LAK on r2SCAN geometries run on a-InGaZnO4 obtained at a quenching rate of 3 K ps⁻¹, O atom (bonded to 2 In, 1 Ga and 1 Zn; 3.49 Å from the defect) at an O vacancy (charge 0; the missing O was bonded to 1 Ga and 3 Zn; nearest metals Ga at 1.6 Å, Zn at 1.8 Å, Zn at 1.8 Å, Zn at 3.1 Å and Ga at 3.4 Å) (remark: such values missed their lab check; a learned potential made the glass; the sign means little, as η is near 1) finished: quadrupole coupling C_Q of ¹⁷O = 2.14 MHz